Co3Rh2Pt (space group P1, #1) / DFT-r2SCAN / mean density of states in a window of roughly ±0.4 eV centred on E_F: 0.849 states/eV per atom / electron spin polarization in an energy window around E_F: -50.42 % / largest single-site spin moment (m_max): 2.196 μ_B
PtRh5B6 (space group R32, #155), neutral native boron interstitial (B_i), 24-atom cell / DFT-PBEsol / mean density of states in a window of roughly ±0.4 eV centred on E_F: 0.295 states/eV per atom
HfTiSi2 (space group Pmc21) / DFT-PBEsol / mean density of states in a window of roughly ±0.4 eV centred on E_F: 0.351 states/eV per atom
GaAlNAs (space group P3m1), neutral Ga vacancy, 36-atom cell / DFT-PBEsol / mean density of states in a window of roughly ±0.4 eV centred on E_F: 0.122 states/eV per atom
Ga3PAsSb (space group P3m1), Bi substituting for Sb, 1 in 4 / DFT-PBE / mean density of states in a window of roughly ±0.4 eV centred on E_F: 0.053 states/eV per atom
MoWN2 (space group P3m1, #156), neutral missing tungsten atom (v_W) (site 2 of 2), 32-atom cell / DFT-PBEsol / mean density of states in a window of roughly ±0.4 eV centred on E_F: 0.361 states/eV per atom
IrCaS3 (space group Cmcm, #63) / DFT-r2SCAN (remark: doubtful) / mean density of states in a window of roughly ±0.4 eV centred on E_F: 0.595 states/eV per atom
Co6WTa (space group P4/mmm, #123), neutral tungsten-on-cobalt antisite (W_Co) (next to 8 Co and 4 W), under -3.6% of biaxial strain in the (001) plane, 32-atom cell / DFT-PBEsol / mean density of states in a window of roughly ±0.4 eV centred on E_F: 0.885 states/eV per atom
AlInTi4C2 (space group P-6m2, #187), neutral native indium interstitial (In_i), 32-atom cell / DFT-PBE / mean density of states in a window of roughly ±0.4 eV centred on E_F: 0.385 states/eV per atom
Ru2HfSrSi2 (space group P4mm, #99), neutral ruthenium-on-hafnium antisite (Ru_Hf), 24-atom cell / DFT-PBE / mean density of states in a window of roughly ±0.4 eV centred on E_F: 0.644 states/eV per atom
NbTa2N3 (space group P-62c, #190), hafnium-for-tantalum substitution (Hf_Ta) (6-fold site), 1 in 12 / DFT-PBE / mean density of states in a window of roughly ±0.4 eV centred on E_F: 0.096 states/eV per atom
Ni6FeMn (space group Fm-3m, #225), neutral iron-on-manganese antisite (Fe_Mn), 32-atom cell / DFT-PBEsol / mean density of states in a window of roughly ±0.4 eV centred on E_F: 0.797 states/eV per atom / electron spin polarization in an energy window around E_F: -34.69 % / net μ_spin per cell: 39.49 μ_B / largest single-site spin moment (m_max): 3.110 μ_B
Hf3ZrSn4Se16, sheet / DFT-PBE / mean density of states in a window of roughly ±0.4 eV centred on E_F: 0.205 states/eV per atom
δ′-NbN (space group P63/mmc), Ti substituting for Nb, 25% Ti / DFT-PBEsol / mean density of states in a window of roughly ±0.4 eV centred on E_F: 0.321 states/eV per atom
NiCuSrAs2 (space group I-4m2, #119) / DFT-PBE / mean density of states in a window of roughly ±0.4 eV centred on E_F: 0.491 states/eV per atom
shandite Sn2Rh3S2 (space group R-3m, #166), bismuth-for-sulfur substitution (Bi_S), 1 in 8 / DFT-PBEsol (remark: doubtful) / mean density of states in a window of roughly ±0.4 eV centred on E_F: 0.445 states/eV per atom
Hf2Al (space group I4/mcm) / DFT-PBEsol / mean density of states in a window of roughly ±0.4 eV centred on E_F: 0.976 states/eV per atom
Ni2ThGe2 (space group I4/mmm, #139), antimony-for-germanium substitution (Sb_Ge), under +0.75% of biaxial strain in the (001) plane (on the ordered crystal's own axes), 5.56% Sb / AM05 / mean density of states in a window of roughly ±0.4 eV centred on E_F: 0.610 states/eV per atom
VMo3S8 (space group Imm2, #44), scandium-for-molybdenum substitution (Sc_Mo) (site 2 of 2), 1 in 6 / r2SCAN+D3(BJ)-ATM / mean density of states in a window of roughly ±0.4 eV centred on E_F: 0.253 states/eV per atom / electron spin polarization in an energy window around E_F: 20.38 % / net μ_spin per cell: 1.186 μ_B / largest single-site spin moment (m_max): 0.367 μ_B
PtNbS4, sheet / DFT-PBE / mean density of states in a window of roughly ±0.4 eV centred on E_F: 0.488 states/eV per atom
WC-type zirconium monotelluride / DFT-PBEsol / mean density of states in a window of roughly ±0.4 eV centred on E_F: 0.244 states/eV per atom
Zn2C (space group Pnnm, #58), platinum-for-zinc substitution (Pt_Zn), 1 in 16 / AM05 / mean density of states in a window of roughly ±0.4 eV centred on E_F: 0.148 states/eV per atom
MoTi3Se4Te4 (space group P3m1, #156), bismuth-for-tellurium substitution (Bi_Te) (site 1 of 4), 25% Bi / rev-vdW-DF2 / mean density of states in a window of roughly ±0.4 eV centred on E_F: 0.559 states/eV per atom
L12 Ni3Fe (space group Pm-3m), neutral H interstitial, 32-atom cell / DFT-PBE / mean density of states in a window of roughly ±0.4 eV centred on E_F: 0.858 states/eV per atom / electron spin polarization in an energy window around E_F: -60.40 % / largest single-site spin moment (m_max): 2.934 μ_B